First-principles data

* Al–As bond cleavage in AlCl₂(H₂O)-AsH₂ (a cluster model of AlAs) by OH⁻ in aqueous solution, 3 additional explicit water molecules, 1 M etchant, hydrolysis: r²SCAN-D4/SMD//B3LYP-D4 (remark: this method missed its lab check; includes the metal's uptake of water; the metal may hold too few waters) Gibbs energy change ΔG for forming the prereaction complex from the separated reactants at 25 °C -75.4 kJ mol⁻¹, Gibbs energy of the first transition state relative to the separated reactants, Al-As breaks, 25 °C -40.6 kJ mol⁻¹, Int free energy relative to the separate reactants at 25 °C (bond broken, no new non-water group on the metal) -75.1 kJ mol⁻¹, free energy of the product complex with respect to the isolated reactants at 25 °C -149.1 kJ mol⁻¹
* amorphous Ga-Zn-O with Ga:Zn = 1:5, Zn atom (bonded to 4 O; 2.55 Å from the defect) at interstitial H (charge +1; as a hydroxyl; nearest metals Zn at 2.5 Å, Ga at 2.5 Å, Zn at 2.5 Å, Zn at 2.6 Å and Zn at 2.7 Å): LAK on r²SCAN geometries (remark: such values missed their lab check; a learned potential made the glass) ⁶⁷Zn quadrupole coupling constant (C_Q) 24.5 MHz
* Al₂SiO₅-covered GaN(0001), Ga dangling bond (backed by three N) (charge 0; spin moment 1 μB; 0.8 Å into the GaN from the interface at the Ga face (0001) of GaN; nearest its centre are Ga at 0.0 Å, N at 2.0 Å and N at 2.0 Å) in a stack: PBEsol on HSE06 geometries (remark: atoms' shifts narrowly missed their lab check; one small model of the interface) initial-state contribution to the defect-induced Ga 2p binding-energy shift ΔEB, averaged over 2 atoms 3.2 Å from the defect center (algebraically higher of 2 distinct shifts at that distance) 0.03 eV, initial-state contribution to the defect-induced Ga 2p binding-energy shift ΔEB, averaged over 2 atoms 3.3 Å from the defect center (algebraically lower of 2 distinct shifts at that distance) -0.04 eV, initial-state contribution to the defect-induced Ga 2p binding-energy shift ΔEB, averaged over 2 atoms 3.3 Å from the defect center (algebraically higher of 2 distinct shifts at that distance) 0.07 eV, initial-state N 1s binding energy shift due to the defect, for a single atom 3.3 Å from the defect centre 0.01 eV, initial-state O 1s BE shift due to the defect for the atom with the lower of 2 distinct values 3.6 Å from its center 0.01 eV, initial-state contribution to the defect-induced O 1s binding-energy shift ΔEB of an individual atom 3.6 Å from the defect center (algebraically higher of 2 distinct shifts at that distance) 0.13 eV
* Al₇ScN₈ (Cm), Ar interstitial, ordered alloy: r²SCAN with HSE06 band edges (remark: the carriers may be the host's own; a lower state may be missing; a charge may not be stable; the host's gap may be too narrow; not converged with the cell's size) ε(+1/0) − Ev 1.93 eV, Ec − ε(+1/0) 3.42 eV
* substitutional Pd on the Ti site in amorphous Ti₄₂C₁₇N₄₁, average over sites: PBEsol on r²SCAN geometries (remark: not checked against measurements; a learned potential made the glass; some hops differ from the host atom's; only 1 site gave a value; sites were chosen for an easy hop of the host's atom) Eb(solute–V_Ti), neighbouring pair, positive for attraction 0.67 eV
* rutile SnO2 (P42/mnm), F on O's site next to N on O's site, charge +1, spin 1/2, about C2v symmetry, nucleus: O with 3 Sn at 2.05 to 2.09 Å, 2.9 Å from the atom with the most spin, mean of 4 alike: r²SCAN on HSE06 geometries (remark: in a test radical the isotropic part was over 25% off the all-electron value) isotropic part of the ¹⁷O hyperfine tensor -2.65 MHz, anisotropic ¹⁷O hyperfine coupling constant b (A∥ = a + 2b) -3.29 MHz
* AlMo₃ (Pm3̄n), one B atom captured by the Al monovacancy, B coordinated by 12 Mo, vacancy formation energy included, B from B₂H₆ releasing H₂, removed Al referenced to elemental Al: DFT-r2SCAN (remark: not checked against measurements) heat of solution without zero-point correction 1.99 eV, ZPE-corrected solution energy 1.59 eV
* CoCp2 adsorbed on 4H-SiC(0001), with one H on each top Si atom, 1.02 intact molecules per nm²: r²SCAN+rVV10 (remark: the gap nearly closes, so it's sensitive to the cell and method) deformation energy of the substrate 0.00 eV, deformation energy of the adsorbate 0.00 eV, interaction term of the adsorption energy, with adsorbate and surface in their deformed geometries -0.38 eV, nonlocal dispersion component of E_ads -0.30 eV
* polar orthorhombic (Pca21) Hf0.75Zr0.25O2 with Ti on 3.12% of the cation sites, stress-free, one quasi-random Hf23Zr8TiO64 cell: DFT-HSE06 (remark: not checked against measurements) calculated bandgap (counting any defect levels) 4.77 eV
* gas-phase proton-transfer reaction RuCl₃F + HF → RuCl₂F₂ + HCl: transition-state theory with Eckart tunneling on ωB97M-V//ωB97X-D3(BJ) (remark: this method missed its lab check on rates; a ground state's spin is unsure; needs a change of spin, so may be far slower; another path, which needs no crossing of spins, may set the rate) log10 of the reaction probability per collision (100 °C, quintet path, high-pressure limit) -8.6, log10 of the reaction probability per collision (200 °C, quintet path, high-pressure limit) -7.5, log10 of the reaction probability per collision (300 °C, quintet path, high-pressure limit) -6.8, log10 of the reaction probability per collision (400 °C, quintet path, high-pressure limit) -6.3
* amorphous GeO2, reaction Ge-O + HBr → Ge-Br + H-O of one molecule with one Ge-O bond, at one 1.74 Å bond picked for a low transition state, with the attacked Ge bonded to 4 O, and the leaving O to 2 Ge at an angle of 131° to the bond: r²SCAN+rVV10 (remark: a learned potential made the glass) calculated Eg(Γ) before the molecule arrives 3.62 eV, calculated supercell band gap at Γ with the unreacted molecule nearby 2.84 eV
* a-Si₂N₂O slab carrying 1.7 NH₂, 3.4 OH and 3.4 NH per nm² of surface, etch step (*O)2Si(OH)2 + H2O(g) → (*O)Si(OH)3 + *OH (H2O breaking the Si-O back bond, with a neighbouring group of the surface as the proton's relay; once the site has reacted with 1 H2O), scission of the 1.63 Å bond at the Si with starting Si-O bonds of 1.60, 1.63, 1.63 and 1.63 Å, in-plane cell area 1.18 nm²: r²SCAN+rVV10 (remark: its edge-sharing tetrahedra may be unusually reactive; one patch of a glass that a learned potential made; one site of one small amorphous model; the surface is metastable, as it has a lower form) ΔZPE of reaction, from isolated reactants to product 0.09 eV